Calculated properties

luzonite-type AlGa3As4, point defect N_i, alloy with an ordered atomic arrangement; r2SCAN with HSE06 band edges (remark: a lower state may be missing; a charge may not be stable); most positive stable charge state 1 e
polar o-HfO2 with 6.25% of the cations replaced by Y and 1.56% of the O sites left vacant as compensation, (111) thin film, in-plane biaxial strain -2%, one Hf30Y2O63 quasirandom supercell, homogeneous ferroelectric switching along the Pbcm path in which O²⁻ penetrates the cation planes; GGA-PBEsol (remark: the same calculation in r2SCAN+rVV10 missed its lab check; real films switch at far lower fields); intrinsic switching field from the maximum slope of the energy path, forward 17.4 MV/cm; Ec,int from the path's maximum slope, backward direction 16.9 MV/cm
amorphous Ga-Zn oxide (Ga:Zn = 1:1), Zn atom (neighbours O at 1.95, 1.97, 2.00 and 2.04 Å; nearest metal Ga at 3.04 Å; 2.01 Å from the defect) at an O vacancy (charge +2; the missing O was bonded to 2 Ga and 1 Zn; nearest metals Ga at 1.6 Å, Ga at 2.0 Å, Zn at 2.0 Å, Zn at 3.0 Å and Zn at 3.4 Å); LAK ΔSCF on r2SCAN geometries (remark: not checked against measurements; a learned potential made the glass; includes a lasting rearrangement of the glass; without the cell's charged background, about 0.2 eV higher per unit of positive charge); Zn 2p BE shift vs. mean Zn BE of the defect-free film -0.01 eV
fluorinated wurtzite ZnO (10-10) surface with an F coverage of 11.9 nm⁻², ligand transfer F* + In(CH3)3 → CH3* + InF(CH3)2, which hands CH3 to a top Zn atom (originally bonded to 4 F and 1 O), simulation cell with a 1.34 nm² cross-section parallel to the surface; r2SCAN+rVV10 (remark: this method missed its lab check on barriers; a higher saddle may lie on the way; a more strongly bound state lies off this path; the barrier may be largely the molecule's release from another site; the surface is metastable, as it has a lower form); overall activation barrier including product desorption (maximum energy increase from any state to a subsequent one) 1.67 eV
hexagonal BN, Be_B-Be_B, at the measured lattice, charge +1, spin 3/2, about C1 symmetry, nucleus: Be with 4 N at 1.62 to 1.95 Å, part of the defect, 1.62 Å from the atom with the most spin; r2SCAN on HSE06 geometries; isotropic hyperfine coupling constant for ⁹Be 4.15 MHz; axial hyperfine constant (A∥ − a_iso)/2 of the ⁹Be nucleus 0.26 MHz; ⁹Be quadrupole coupling constant 0.83 MHz; spin-up minus spin-down electron count in the atom's Voronoi cell -0.001 electrons
[Ti(C4H3O5)(OH)3]²⁻(aq), distorted octahedral, singlet, ligand bound by 1 alcohol O and 2 carboxyl O; ligand, in any protonation state: L-malate; B3LYP-D4/C-PCM with no outer waters; highest harmonic frequency 3817 1/cm
polar o-ZrO2 with 6.25% of the cations replaced by La and 1.56% of the O sites left vacant as compensation, in-plane cell vectors of the polar phase's (111) plane scaled by -3% biaxial strain, own orientation of lowest energy, one special quasi-random Zr30La2O63 cell; r²SCAN (remark: not checked against measurements); shortest pseudocubic lattice parameter 5.079 Å; bpc (apc ≤ bpc ≤ cpc) 5.121 Å; longest pseudocubic lattice parameter 5.254 Å
Si(OEt)4 adsorbed on bare monoclinic HfO2(001), coverage 0.95 per nm², intact; HSE06-D3//r2SCAN+rVV10 (remark: not checked against measurements; partly dissociated, with a bond stretched by over 18%; the surface is metastable, as it has a lower form; at best metastable, as a reacted form is lower in r2SCAN+rVV10); adsorption energy (negative if bound) -3.73 eV
ligand-exchange pathway from WH2F4 + AlH3 to WH3F3 + AlH2F in the gas phase; ωB97X-D3(BJ); W-H distance (new bond, first product) 1.72 Å; Mayer bond order of the new W-H bond in the first product 0.82; Hirshfeld charge q(W) in the first product 0.69 e; distance between the newly bonded Al and F atoms in the second product 1.66 Å; second-product Mayer bond order for the newly created Al–F bond 1.08; Hirshfeld charge on Al in the second product 0.61 e
gaseous InMe2(NSi2H6), name: (disilylamido)dimethylindium; G0W0@ωB97X-D3(BJ)//ωB97X-D3(BJ) (remark: not checked against measurements); binding energy of occupied level 14, counted from the highest, with levels of like energy grouped 21.9 eV; binding energy of occupied level 15, counted from the highest, with levels of like energy grouped 23.8 eV; binding energy of occupied level 16, counted from the highest, with levels of like energy grouped 24.4 eV; binding energy of occupied level 17, counted from the highest, with levels of like energy grouped 24.5 eV; binding energy of occupied level 18, counted from the highest, with levels of like energy grouped 25.3 eV
Pt5 cluster adsorbed on clean RuAl(110), lowest-energy structure found, unreacted with the surface; r2SCAN+rVV10 (remark: this method missed its lab check; a larger cell may hold a lower, longer shape; the program warned about an electronic state; the slab's magnetism may be an artefact); cluster binding energy per atom vs. separated adatoms on the surface (positive = bound) 0.21 eV; energy to remove one atom from the cluster as an isolated adatom 0.46 eV; energy per metal atom referenced to the bulk phase of the metal 0.06 eV; binding energy per atom relative to free atoms (positive = bound) 6.05 eV; binding energy relative to separate adsorbed clusters of 3 and 2 atoms (positive if bound) 0.57 eV
substrate-free ZrO2 film 6 cation layers thick, cut parallel to the (101) plane of the tetragonal P42/nmc crystal, hkl with respect to a = 3.6 Å, b = 3.6 Å, c = 5.2 Å, bare surfaces, 1 Hf on Zr sites per 45 Å² supercell, dopants in cation layer 2 from the surface; r2SCAN+rVV10 (remark: not checked against measurements; the k-mesh can miss a band edge); ionization energy of the surface near the dopants 7.15 eV; ionization energy I of the face farther from the dopants 7.14 eV; E_vac − E_CBM at the surface near the dopants 2.92 eV; χ (surface far from the dopants) 2.91 eV; computed electronic band gap (counting any surface states) 4.23 eV
amorphous Ga-Zn oxide (Ga:Zn = 1:2), Ga atom (bonded to 4 O at 1.80 to 1.91 Å), defect-free, quenched sample 7; r²SCAN (remark: such values missed their lab check; a learned potential made the glass); quadrupole interaction constant C_Q of the ⁷¹Ga nucleus 17.8 MHz; η (EFG) 0.23
slab of Ge(110) whose top-layer atoms are each capped with one H, etch step (*Ge)(*GeH)2Ge• + FNO(g) → (*Ge)(*GeH)2GeF + NO(g) (the dangling bond taking F from FNO), computational cell spanning 1.36 nm² in the surface plane; HSE06-D3(BJ)//r2SCAN+rVV10 with a ωB97M-V cluster correction (remark: not checked against measurements); E_rxn (non-interacting products minus non-interacting reactants) -2.24 eV; relative energy of the adsorbed product state (separated reactants = 0) -2.36 eV; desorption energy of the gas-phase product 0.12 eV
B in place of Si at the coincidence-lattice heterointerface of C54 TiSi2(001) and N-terminated wurtzite AlN(000-1), minimum-energy site, area per solute 0.79 nm², surface cells matched 4:9, θ = 0.1°, ε(AlN) = 2.5% and 1.9%, a < b < c convention; r²SCAN (remark: an idealized interface, with no sites tried inside the AlN; a lower, rearranged form isn't counted); nearest Si neighbor distance of the B solute 1.98 Å; nearest Ti neighbor distance of the B solute 2.51 Å; q_Bader of the B solute -2.17 e; Voronoi cell volume of the B solute 13.0 Å³
hydroxylated bixbyite Y2O3(111) surface with 3.1 bridging OH groups per nm², O atom (in C2H3O2; bonded to C, and to 2 Y of the surface) of reacted acetic acid (split into C2H3O2 (on Y) and H (on O)), θ = 0.52 nm⁻²; HSE06 ΔSCF on r2SCAN+rVV10 geometries (remark: not checked against measurements; other products may be lower); O 1s core-electron binding energy shift (ΔCEBE) relative to O bound to C in an isolated AcOH molecule -2.37 eV